DFT results

* Si-Br cleavage by H2O(l) in SiH3-Br, in neat water with 3 additional explicit waters, associative route: ωB97M-V/C-PCM//B3LYP-D4 (remark: this method missed its lab check; rough, as its top isn't a saddle) ΔG‡(25 °C, largest rise from reactants or any earlier minimum) 24.7 kJ mol⁻¹, log10 k (Eyring, per bond, k in s⁻¹, 25 °C, pure water) 8.5
* the aqueous cleavage of the B-F bond of [B(OH)F2-F]⁻ by water (helped by HF), 3 further explicit waters, etchant at 1 mol/L, an alternative to the lowest path found, direct path with no adduct: LC-ωPBE-D3(BJ)/SMD//B3LYP-D4 (remark: this method missed its lab check) ΔG‡(25 °C, largest rise from reactants or any earlier minimum) 100.2 kJ mol⁻¹
* wet-etch step in which aqueous HF2⁻ breaks the V-O bond of the V2O5 cluster model VO(OH)2-OVO(OH)2, 3 additional explicit H₂O, etchant at 1 mol L⁻¹, path starting with binding of the new group at the metal center: PBE0-D3(BJ)/SMD//B3LYP-D4 (remark: this method missed its lab check; the metal has fewer neighbors than in many solids, so may react far more easily than its film; the metal may hold too few waters; ωB97M-V's barriers on metals are below measured ones; forms with a further bridge, which can be much lower, were left out) ΔG‡(25 °C, largest rise from reactants or any earlier minimum) 34.4 kJ mol⁻¹, log10 of the Eyring rate constant per bond (s⁻¹) at 25 °C and 1 M etchant 6.8
* Si–Si bond cleavage in the SiGeSn cluster model Si(SiH3)(SnH3)(OH)-SiH3 by F⁻ in aqueous solution, 3 extra explicit H2O, [etchant] = 1 M, associative alternative to the lowest pathway found: ωB97M-V/SMD//B3LYP-D4 (remark: this method missed its lab check) ΔG‡(25 °C, largest rise from reactants or any earlier minimum) 71.4 kJ mol⁻¹
* the aqueous cleavage of the Si-O bond of Si(CH2NH2)(OH)2-OSiH3 (a cluster model of a low-k film or a silane's monolayer) by water (helped by H3PO4), 3 further explicit waters, etchant at 1 mol/L, an alternative to the lowest path found, associative path: r²SCAN-D4/SMD//B3LYP-D4 (remark: this method missed its lab check) ΔG‡(25 °C, largest rise from reactants or any earlier minimum) 58.1 kJ mol⁻¹
* ring opening of SiF2O(SiH2O)2 (a cluster model for strained SiO2) by H3PO4 in water at the Si–O bond of SiF2-O, with 3 extra explicit water molecules and 1 M etchant, via an associative route: ωB97M-V/C-PCM//B3LYP-D4 (remark: this method missed its lab check) ΔG‡(25 °C, largest rise from reactants or any earlier minimum) 51.4 kJ mol⁻¹, log10 of the Eyring rate constant per bond (s⁻¹) at 25 °C and 1 M etchant 3.8
* the aqueous cleavage of the Ta-N bond of TaO(OH)2-NHTaO(OH)2 (a cluster model of the oxidised surface of a nitride of Ta) by HF with H3O⁺, 3 further explicit waters, etchant at 1 mol/L, its parts already together, a path on which the metal first binds the new group: ωB97M-V/C-PCM//B3LYP-D4 (remark: this method missed its lab check; the metal has fewer neighbors than in many solids, so may react far more easily than its film; the metal may hold too few waters; ωB97M-V's barriers on metals are below measured ones; forms with a further bridge, which can be much lower, were left out) ΔG‡(25 °C, largest rise from reactants or any earlier minimum) 63.9 kJ mol⁻¹, log10 of the pseudo-first-order Eyring rate constant per bond in s⁻¹ at 25 °C and 1 mol/L preassociated etchant 1.6
* Ge–Si bond cleavage in GeH2(OH)-SiH3 (a cluster model of SiGe) by F⁻ in aqueous solution, 3 additional explicit water molecules, 1 M etchant, direct pathway without an adduct, not the lowest path found: r²SCAN-D4/SMD//B3LYP-D4 (remark: this method missed its lab check; rough, as a constrained structure stands in for a saddle; ωB97M-V's barriers for Ge and SiGe are far above those from measured etch rates) ΔG‡(25 °C, largest rise from reactants or any earlier minimum) 135.2 kJ mol⁻¹